scalar-relativistic CCSD(T) run on Be–Cl pair (neutral atoms, isolated), most stable electronic state found, E = 0 for the dissociated atoms (remark: not checked against measurements) finished: interatomic potential energy U(r) at r = 0.07 Å = 8844.0 eV, interatomic potential energy U(r) at r = 0.1 Å = 5261.1 eV, interatomic potential energy U(r) at r = 0.125 Å = 3708.2 eV, interatomic potential energy U(r) at r = 0.15 Å = 2752.1 eV, interatomic potential energy U(r) at r = 0.2 Å = 1685.8 eV, interatomic potential energy U(r) at r = 0.25 Å = 1119.8 eV
r2SCAN+rVV10 run on a-SiO2 (4.1 OH/nm²), reaction Ru(acac)2(CO)2 → Ru(acac)2(CO)* + CO (Ru(acac)2(CO)2 = bis(acetylacetonato)dicarbonylruthenium), 1.45 nm² supercell (remark: this method missed its lab check on barriers; one patch of a glass that a learned potential made; the slab has a lower form) finished: activation barrier from the adsorbed state = 2.14 eV, transition-state energy referenced to the reactants at infinite separation = 0.81 eV